{"compound": "alpha-cristobalite SiO2 (101) surface carrying 4.9 × 10¹⁴ single silanols/cm²", "system": "band of the Si-O stretch of O bonded to La and Si (the higher in wavenumber of 2 such; one mode per cell) at the reacting site after the step La-O-H* + Hf(NMe2)4 → La-O-Hf(NMe2)3* + HNMe2 (earlier: LaCp3 binds at O-H and loses Cp as CpH, then H2O replaces the grafted group's Cp with OH, releasing CpH (twice)), A_cell = 1.6 nm²", "method": "PBEsol", "remark": "another conformer than in r2SCAN+rVV10; other bonds also changed, which the equation doesn't show; the product may have lower forms", "bond length averaged over the stretching bonds [Å]": 1.597}